Computed values

Task: estimate the DFT (PBEsol) result for a sheet of Sn3S2Te3Se (remark: doubtful: the cell and its end members may not have kept one structure).
Answer: ΔE$_{mix}$ vs. isostructural 2D Sn$_3$S$_2$Se$_4$ and 2D Sn$_3$S$_2$Te$_4$ -4.541 meV per atom

Q: What does PBE+D3 give for a sheet of Sn3S2TeSe3 (remark: doubtful: it includes the strain energy of another functional's geometry)?
A: The ΔE$_{mix}$ vs. isostructural 2D Sn$_3$S$_2$Se$_4$ and 2D Sn$_3$S$_2$Te$_4$ is 6.409 meV per atom.